Relaxed structures from a DFT study of these cases:
- MoOCl4 adsorbed on amorphous InGaZnO4 with 6.9 OH per nm²
- the reaction MoOCl4 → MoOCl3* + Cl* on amorphous InGaZnO4 with 6.9 OH per nm²
- the reaction O-H* + MoOCl4 → O-MoOCl3* + HCl on amorphous InGaZnO4 with 6.9 OH per nm²

They can include metastable forms and reference structures, such as a clean host or a free molecule. Learned potentials proposed many of the starting structures, and made any amorphous part.

A slab (Cl4Ga12H14In12MoO56Zn12), relaxed in r2SCAN+rVV10 with the first 49 atoms held:
111
Lattice="10.829 0 0 0.3179 10.7511 0 0 0 30" pbc="T T F"
H 6.159 1.301 6.038
H 9.985 6.903 6
O 6.706 1.677 6.732
H 1.831 8.44 6.737
O 10.09 6.826 6.95
O 8.868 9.608 7.05
H 6.772 5.285 7.134
O 2.513 8.651 7.381
H 3.297 10.146 7.561
Zn 3.717 7.121 7.902
Zn 6.086 3.032 8.03
O 6.423 4.947 7.963
O 2.601 5.678 8.016
In 7.698 0.346 8.124
Zn 0.766 6.134 8.088
Ga 9.493 8.29 8.071
O 3.888 10.652 8.162
O 5.386 7.717 8.442
O 4.489 2.702 9.114
O 0.259 7.92 9.051
O 1.716 3.176 9.243
Zn 1.709 9.127 9.236
Ga 4.83 9.322 9.173
O 7.258 2.042 9.269
In 2.622 1.39 9.402
H 9.552 5.044 9.396
O 10.501 5.272 9.447
O 6.345 10.305 9.376
O 8.415 7.617 9.45
In 3.377 4.463 9.578
In 6.727 6.307 9.645
O 9.246 10.389 9.787
O 0.994 0.127 9.881
O 3.435 8.629 10.243
In 5.629 1.426 10.6
O 8.09 4.944 10.619
O 4.987 5.459 10.582
Ga 10.218 0.599 10.681
O 9.913 2.411 10.734
Zn 8.079 2.971 10.749
In 10.23 7.105 10.838
In 7.68 9.351 10.783
In 0.573 3.853 10.89
O 3.678 0.929 11.12
O 2.184 5.177 11.183
Zn 4.381 7.154 11.381
O 6.287 7.765 11.385
O 6.467 2.804 11.964
Zn 2.419 8.977 11.968
O 0.57 8.505 11.88
O 6.59 0.082 11.965
O 1.537 2.357 12.126
O 10.404 5.533 12.211
Zn 5.682 4.579 12.28
Ga 8.679 4.982 12.439
O 8.781 8.321 12.413
O 9.972 0.342 12.519
Ga 2.902 1.201 12.859
O 3.284 7.326 12.897
Ga 7.139 7.555 13.103
Ga 10.278 9.335 13.08
O 8.896 3.284 13.163
O 7.178 5.721 13.204
In 2.294 5.434 13.28
O 3.02 10.118 13.34
In 10.732 2.177 13.449
In 6.516 1.245 13.601
O 4.246 4.607 13.62
O 4.44 1.664 13.866
O 5.974 8.532 14.131
Zn 4.079 8.586 14.172
O 1.631 1.353 14.442
O 0.968 4.056 14.52
Ga 4.732 3.269 14.745
O 1.292 6.594 14.822
O 10.805 9.632 14.824
O 6.585 2.938 14.991
Ga 8.38 3.344 14.97
O 7.399 0.025 15.069
Zn 1.887 10.309 15.175
H 1.832 7.263 15.293
O 8.345 7.894 15.287
O 9.705 2.098 15.416
O 9.108 4.936 15.435
Ga 7 9.158 15.538
Ga 0.166 5.35 15.731
O 2.894 8.703 15.738
Zn 9.191 0.312 15.752
In 1.536 2.599 16.098
O 3.588 3.301 16.214
Zn 10.237 8.405 16.197
Ga 8.406 6.373 16.372
H 3.367 8.786 16.575
O 1.417 0.672 16.946
O 10.208 6.671 16.9
O 5.998 8.838 17.011
H 4.007 3.174 17.076
O 0.839 4.256 17.169
O 6.969 5.998 17.347
O 9.902 10.004 17.333
H 6.428 6.8 17.414
H 0.695 0.417 17.535
Cl 5.779 1.509 17.811
H 6.296 9.291 17.807
H 0.396 4.306 18.019
H 9.282 9.964 18.067
O 3.856 10.199 18.858
Cl 3.182 2.513 19.327
Mo 4.506 0.607 19.521
Cl 6.748 10.139 20.023
Cl 4.073 0.648 21.755

A slab (Ga12H14In12O55Zn12), relaxed in r2SCAN+rVV10 with the first 49 atoms held:
105
Lattice="10.829 0 0 0.3179 10.7511 0 0 0 30" pbc="T T F"
H 6.159 1.301 6.038
H 9.985 6.903 6
O 6.706 1.677 6.732
H 1.832 8.44 6.737
O 10.09 6.826 6.95
O 8.868 9.608 7.05
H 6.772 5.285 7.134
O 2.513 8.651 7.381
H 3.297 10.146 7.561
Zn 3.717 7.121 7.902
Zn 6.086 3.032 8.03
O 6.423 4.947 7.963
O 2.601 5.678 8.016
In 7.698 0.346 8.124
Zn 0.766 6.134 8.088
Ga 9.493 8.29 8.071
O 3.888 10.652 8.162
O 5.386 7.717 8.442
O 4.489 2.702 9.114
O 0.259 7.92 9.051
O 1.716 3.176 9.243
Zn 1.709 9.127 9.236
Ga 4.83 9.322 9.173
O 7.258 2.042 9.269
In 2.622 1.39 9.402
H 9.552 5.044 9.396
O 10.501 5.272 9.447
O 8.415 7.617 9.45
O 6.345 10.305 9.376
In 3.377 4.463 9.578
In 6.727 6.307 9.645
O 9.246 10.39 9.787
O 0.994 0.127 9.881
O 3.435 8.628 10.243
In 5.629 1.426 10.6
O 8.09 4.944 10.619
O 4.987 5.459 10.582
Ga 10.218 0.599 10.681
O 9.913 2.411 10.734
Zn 8.079 2.971 10.749
In 10.23 7.105 10.838
In 7.68 9.351 10.783
In 0.573 3.853 10.89
O 3.678 0.929 11.12
O 2.184 5.177 11.183
Zn 4.381 7.154 11.381
O 6.286 7.765 11.385
O 6.467 2.804 11.964
Zn 2.419 8.978 11.968
O 0.584 8.489 11.848
O 6.643 0.125 11.957
O 1.541 2.353 12.223
O 10.388 5.527 12.212
Zn 5.694 4.592 12.277
O 8.782 8.282 12.32
Ga 8.662 4.983 12.432
O 9.97 0.318 12.512
Ga 2.925 1.195 12.863
O 3.309 7.363 12.912
Ga 10.239 9.278 13.037
O 8.888 3.3 13.234
O 7.153 5.708 13.192
Ga 7.145 7.568 13.16
In 2.359 5.464 13.273
O 2.899 10.173 13.341
In 10.694 2.112 13.439
In 6.633 1.314 13.586
O 4.272 4.585 13.637
O 4.476 1.63 13.896
O 5.949 8.785 14.001
Zn 4.074 8.74 14.117
O 0.891 4.204 14.447
O 1.577 1.33 14.661
Ga 4.742 3.235 14.755
O 10.701 9.408 14.755
O 8.09 7.801 14.943
O 7.646 0.132 15.01
O 6.614 2.986 15.048
Ga 8.431 3.411 15.05
O 1.752 6.448 15.105
Zn 1.706 10.228 15.212
H 2.116 7.307 15.413
Ga 7.08 9.325 15.355
O 9.796 2.189 15.5
O 9.153 4.999 15.623
Ga 0.242 5.525 15.712
Zn 9.491 0.264 15.839
O 2.98 8.763 15.751
In 1.38 2.8 15.961
O 3.54 3.273 16.232
Ga 8.533 6.632 16.247
H 3.44 8.899 16.585
H 3.616 4.09 16.74
Zn 10.821 8.742 16.705
O 10.314 6.952 16.755
O 0.609 10.497 16.928
O 6.467 9.26 17.087
O 0.852 4.362 17.224
H 6.444 8.32 17.35
O 7.205 6.587 17.485
H 7.882 9.62 17.641
O 8.896 9.739 17.635
H 0.14 4.217 17.855
H 7.476 6.221 18.33
H 9.198 10.21 18.417

A slab (Cl4Ga12H14In12MoO56Zn12), relaxed in r2SCAN+rVV10 with the first 49 atoms held:
111
Lattice="10.829 0 0 0.3179 10.7511 0 0 0 30" pbc="T T F"
H 6.159 1.301 6.038
H 9.985 6.903 6
O 6.706 1.677 6.732
H 1.832 8.44 6.737
O 10.09 6.826 6.95
O 8.868 9.608 7.05
H 6.772 5.285 7.134
O 2.513 8.651 7.381
H 3.297 10.146 7.561
Zn 3.717 7.121 7.902
Zn 6.086 3.032 8.03
O 6.423 4.947 7.963
O 2.601 5.678 8.016
In 7.698 0.346 8.124
Zn 0.766 6.134 8.088
Ga 9.493 8.29 8.071
O 3.888 10.652 8.162
O 5.386 7.717 8.442
O 4.489 2.702 9.114
O 0.259 7.92 9.051
O 1.716 3.176 9.243
Zn 1.709 9.127 9.236
Ga 4.83 9.322 9.173
O 7.258 2.042 9.269
In 2.622 1.39 9.402
H 9.552 5.044 9.396
O 10.501 5.272 9.447
O 8.415 7.617 9.45
O 6.345 10.305 9.376
In 3.377 4.463 9.578
In 6.727 6.307 9.645
O 9.246 10.39 9.787
O 0.994 0.127 9.881
O 3.435 8.628 10.243
In 5.629 1.426 10.6
O 8.09 4.944 10.619
O 4.987 5.459 10.582
Ga 10.218 0.599 10.681
O 9.913 2.411 10.734
Zn 8.079 2.971 10.749
In 10.23 7.105 10.838
In 7.68 9.351 10.783
In 0.573 3.853 10.89
O 3.678 0.929 11.12
O 2.184 5.177 11.183
Zn 4.381 7.154 11.381
O 6.286 7.765 11.385
O 6.467 2.804 11.964
Zn 2.419 8.978 11.968
O 0.567 8.514 11.89
O 6.582 0.091 11.964
O 10.401 5.515 12.198
O 1.544 2.358 12.27
Zn 5.672 4.595 12.288
Ga 8.673 4.969 12.436
O 8.788 8.324 12.359
O 10.011 0.356 12.543
Ga 2.929 1.221 12.828
O 3.261 7.334 12.868
Ga 10.248 9.336 13.075
O 8.904 3.283 13.193
O 7.153 5.703 13.179
Ga 7.167 7.556 13.168
In 2.257 5.441 13.254
O 2.918 10.193 13.346
In 6.514 1.313 13.566
In 10.764 2.183 13.597
O 4.213 4.627 13.629
O 4.411 1.69 13.878
Zn 4.04 8.622 14.097
O 5.895 8.636 14.093
O 0.978 4.096 14.538
O 1.105 6.705 14.585
Ga 4.711 3.302 14.759
O 1.471 1.344 14.881
O 10.687 9.668 14.858
O 7.41 0.084 14.981
O 6.555 2.98 14.998
Ga 8.344 3.408 14.989
H 1.727 7.321 15.047
O 8.163 7.831 14.96
Zn 1.866 10.233 15.106
O 9.104 5.011 15.407
Ga 7.018 9.22 15.411
O 9.62 2.168 15.504
Ga 10.956 5.481 15.631
O 2.754 8.502 15.557
Zn 9.191 0.358 15.656
Ga 8.387 6.51 16.238
In 1.581 2.846 16.252
O 3.703 3.313 16.327
Zn 10.649 8.555 16.424
H 3.1 8.459 16.455
O 10.142 6.847 16.811
H 4.143 2.854 17.053
O 1.078 4.734 17.082
O 6.847 9.151 17.245
Cl 3.628 0.099 17.322
O 6.995 6.065 17.253
O 1.163 9.814 17.279
O 9.25 9.978 17.418
H 6.594 6.848 17.644
H 6.118 9.687 17.588
H 8.269 9.697 17.553
H 0.687 4.819 17.957
H 9.662 10.202 18.274
Cl 0.85 1.885 18.381
Mo 2.131 9.987 18.773
O 2.8 8.468 18.944
Cl 11.044 9.816 20.092
Cl 2.908 0.353 20.486

A slab (Ga12H14In12O55Zn12), relaxed in r2SCAN+rVV10 with the first 49 atoms held:
105
Lattice="10.829 0 0 0.3179 10.7511 0 0 0 30" pbc="T T F"
H 6.159 1.301 6.038
H 9.985 6.903 6
O 6.706 1.677 6.732
H 1.832 8.44 6.737
O 10.09 6.826 6.95
O 8.868 9.608 7.05
H 6.772 5.285 7.134
O 2.513 8.651 7.381
H 3.297 10.146 7.561
Zn 3.717 7.121 7.902
Zn 6.086 3.032 8.03
O 6.423 4.947 7.963
O 2.601 5.678 8.016
In 7.698 0.346 8.124
Zn 0.766 6.134 8.088
Ga 9.493 8.29 8.071
O 3.888 10.652 8.162
O 5.386 7.717 8.442
O 4.489 2.702 9.114
O 0.259 7.92 9.051
O 1.716 3.176 9.243
Zn 1.709 9.127 9.236
Ga 4.83 9.322 9.173
O 7.258 2.042 9.269
In 2.622 1.39 9.402
H 9.552 5.044 9.396
O 10.501 5.272 9.447
O 8.415 7.617 9.45
O 6.345 10.305 9.376
In 3.377 4.463 9.578
In 6.727 6.307 9.645
O 9.246 10.39 9.787
O 0.994 0.127 9.881
O 3.435 8.628 10.243
In 5.629 1.426 10.6
O 8.09 4.944 10.619
O 4.987 5.459 10.582
Ga 10.218 0.599 10.681
O 9.913 2.411 10.734
Zn 8.079 2.971 10.749
In 10.23 7.105 10.838
In 7.68 9.351 10.783
In 0.573 3.853 10.89
O 3.678 0.929 11.12
O 2.184 5.177 11.183
Zn 4.381 7.154 11.381
O 6.286 7.765 11.385
O 6.467 2.804 11.964
Zn 2.419 8.978 11.968
O 0.566 8.504 11.88
O 6.588 0.078 11.972
O 1.537 2.36 12.116
O 10.402 5.538 12.213
Zn 5.676 4.577 12.289
Ga 8.68 4.978 12.435
O 8.77 8.32 12.438
O 9.961 0.343 12.521
Ga 2.891 1.193 12.862
O 3.294 7.318 12.901
Ga 7.122 7.545 13.085
Ga 10.28 9.336 13.08
O 8.909 3.297 13.19
O 7.185 5.717 13.214
In 2.299 5.432 13.277
O 3.045 10.109 13.325
In 10.752 2.176 13.443
In 6.528 1.254 13.601
O 4.259 4.614 13.654
O 4.442 1.656 13.881
Zn 4.094 8.61 14.148
O 5.997 8.489 14.176
O 1.631 1.339 14.452
O 0.962 4.067 14.528
Ga 4.733 3.25 14.757
O 1.321 6.592 14.835
O 10.809 9.622 14.824
O 6.597 2.938 15.006
Ga 8.397 3.349 14.993
O 7.41 0.036 15.078
Zn 1.893 10.298 15.186
H 1.858 7.278 15.288
O 9.73 2.102 15.434
O 8.367 7.921 15.442
O 9.113 4.925 15.539
Ga 7.01 9.171 15.564
Zn 9.22 0.302 15.726
Ga 0.196 5.355 15.748
O 2.912 8.69 15.733
In 1.511 2.57 16.088
Zn 10.27 8.411 16.225
O 3.627 3.19 16.271
Ga 8.455 6.38 16.482
H 3.398 8.768 16.562
H 3.713 3.949 16.859
O 10.277 6.672 16.943
O 1.427 0.686 17.01
O 6.004 9.021 17.07
O 0.964 4.286 17.184
O 9.97 10.037 17.344
H 0.653 0.439 17.534
O 7.038 6.065 17.518
H 6.544 6.888 17.635
H 5.989 9.812 17.615
H 0.492 4.331 18.02
H 9.338 9.971 18.063
